DFT results

We ran DFT-PBEsol on monoclinic barium uranium telluride BaUTe4(100) (#12) (12.3 Å film) and found that its work function is 3.90 eV.
When orthorhombic intermetallic WPt3(100) (#59) (9.1 Å film) is calculated with HSEsol+SOC, the work function is 5.56 eV.
We ran DFT-PBEsol on a (001) film of Pd3AuSn (about 9 Å thick (on the ordered crystal's own axes), with In for the outermost Sn) and found that its work function is 4.97 eV.
When a (100)-oriented slab of sodium chromium oxide Na3CrO4 (about 10 Å thick (on the ordered crystal's own axes)) is calculated with DFT-PBEsol, the work function is 2.89 eV.
We ran HISS on the (101) surface of Y5GaAl4 (P4/mmm) (10.5 Å film) and found that its work function is 3.41 eV.
We ran DFT-r2SCAN on tetragonal intermetallic MgYSc(100) (#129) (8.4 Å film) and found that its work function is 3.16 eV.
We ran DFT (LDA) on tetragonal intermetallic MgAgBi(001) (#129) (20.6 Å film) (remark: doubtful) and found that its work function is 3.68 eV.
When tetragonal intermetallic CaMg4Ag2(001) (#136) (4.5 Å film) is calculated with DFT-HSE06 (remark: doubtful: the k-mesh, or the interpolation on it, may be too coarse), the work function is 3.60 eV.
When tetragonal intermetallic Co2Ni(110) (#139) (8.6 Å film) is calculated with DFT-r2SCAN, the work function is 4.55 eV.
We ran DFT-HSE06 on monoclinic rhodium cobalt selenide Rh2CoSe6(110) (#12) (14.3 Å film) and found that its work function is 5.39 eV.
We ran AM05 on the (0001) surface of AgAl (P63/m) (9.4 Å film) and found that its work function is 4.03 eV.
When the (100) surface of Pd2ZnIn2 (P4/mbm) (6.9 Å film) is calculated with DFT-r2SCAN, the work function is 4.33 eV.
When the (110) surface of BaAuO2 (C2/m) (14.7 Å film) is calculated with DFT-PBEsol, the work function is 5.30 eV.
We ran v2-sregTM on rhombohedral intermetallic Co3Ga4(0001) (#166) (19.2 Å film) and found that its work function is 4.77 eV.
We ran DFT-HSE06 on cubic nickel copper selenide Ni4CuSe8(001) (#216) (14.8 Å film) (remark: doubtful) and found that its work function is 5.49 eV.
When cubic intermetallic PdAgZn2(110) (#225) (6.5 Å film) is calculated with r²SCAN+D3(BJ), the work function is 4.63 eV.
When tetragonal intermetallic MoRu3Al2(110) (#123) (6.3 Å film) is calculated with DFT-HSE06, the work function is 4.91 eV.
When the (001) surface of Sc5Rh6Ga (Immm) (13.3 Å film) is calculated with GAM, the work function is 3.77 eV.
We ran DFT-r2SCAN on cubic intermetallic MnRhPtAl(110) (#216) (8.6 Å film) and found that its work function is 4.80 eV.
We ran DFT-PBEsol on tetragonal cerium iridium germanide CeIr2Ge2(100) (#129) (6.3 Å film) and found that its work function is 4.11 eV.
We ran DFT-HSE06 on tetragonal intermetallic WMo2Cr(110) (#123) (8.7 Å film) and found that its work function is 4.77 eV.
When cubic intermetallic ScIrCoSn(110) (#216) (8.9 Å film) is calculated with DFT-HSE06, the work function is 4.07 eV.
When a (100)-oriented slab of barium titanium nickel arsenide BaTiNiAs2 (about 12 Å thick) is calculated with DFT-r2SCAN (remark: doubtful), the work function is 3.80 eV.
When tetragonal intermetallic V3CoNi2(110) (#123) (7.1 Å film) is calculated with DFT-PBEsol, the work function is 4.50 eV.
When tetragonal intermetallic Sc3TiIr4(110) (#123) (4.4 Å film) is calculated with DFT-r2SCAN, the work function is 3.95 eV.
We ran DFT-r2SCAN on monoclinic intermetallic Co2PdNi3(100) (#12) (8.2 Å film) and found that its work function is 4.87 eV.
When tetragonal calcium rhodium silicide CaRh2Si2(100) (#139) (8.1 Å film) is calculated with DFT-r2SCAN, the work function is 4.17 eV.
We ran r²SCAN+D3(BJ)-ATM on cubic lithium calcium germanide Li2CaGe(110) (#225) (11.6 Å film) (remark: doubtful) and found that its work function is 2.91 eV.
When a (10-11) film of AuAg4 (about 10 Å thick ({733} on the underlying cubic axes), with Cu for the outermost Ag) is calculated with DFT-r2SCAN, the work function is 4.45 eV.
We ran r²SCAN+rVV10 on a free-standing 2D crystal of monoclinic Nb4GeSe8 (#12) (2 layers) and found that its work function is 5.66 eV.
We ran r²SCAN+rVV10 on monoclinic thallium iron sulfide TlFeS2(100) (#12) (5.0 Å film) and found that its work function is 4.33 eV.
We ran DFT-PBEsol on tetragonal intermetallic La5Zn4Al(101) (#123) (10.9 Å film) and found that its work function is 3.21 eV.